DFT results

A surface Mo atom (bonded to 10 Mo, and to O of the adsorbate; 0.1 Å above the adsorbate-free surface's top heavy atom; one of 2 alike) beside intact adsorbed (3-aminopropyl)triethoxysilane on bare Mo(110) slab (at a coverage of 0.65/nm²) was studied in r2SCAN ΔSCF on r2SCAN+rVV10 geometries (remark: its lab check passed, but had no case like this), where its core-level Mo 3d5/2 binding energy (from the Fermi level, calibrated to one measured line) equals 227.85 eV, its core-level Mo 3d5/2 binding-energy shift (relative to the substrate's own line) equals -0.04 eV, its initial-state part of the Mo 3d5/2 shift (relative to the substrate's own line) equals 0.10 eV and its final-state (screening) part of the Mo 3d5/2 shift (relative to the substrate's own line) equals -0.14 eV.